Calculated properties

With GW (G0W0@PBE), we obtain for rutile HfO2 (P4_2/mnm) a computed smallest direct gap of 5.481 eV. When HfO2 (phase not stated) is measured, the smallest direct gap is 5.9 eV.

Calculations on SrPbTiSnO6 (Pmm2) (with the lattice vectors of BaSrTiSnO6) with LDA yield a computed smallest direct gap of 2.773 eV.

With PBEsol, we obtain for Ga4PAs2Sb (Pmm2) a computed smallest direct gap of 0.195 eV.

Calculations on SnCSi2O8 (C2) (under biaxial strain of +3% in the (010) plane) with HSE06@PBE yield a computed smallest direct gap of 4.707 eV.

With GW (G0W0@PBE), we obtain for PbF2 (Fm-3m) (2.5 GPa) a computed smallest direct gap of 6.606 eV. Measurements on PbF2 (CaF2 type, Fm-3m) at ambient pressure find a band gap of 5.0 eV (approximate).

Calculations on GaAlN2 (P3m1) (ε_biax = -2.4% in the (10-10) plane, all other strains zero) with LDA yield a computed smallest direct gap of 2.887 eV.

Calculations on Li2NaAs (Fm-3m) with PBEsol yield a computed smallest direct gap of 1.912 eV.

Calculations on GeSi3 (P3m1) (1.5 GPa) with r2SCAN+rVV10 yield a computed smallest direct gap of 0.950 eV.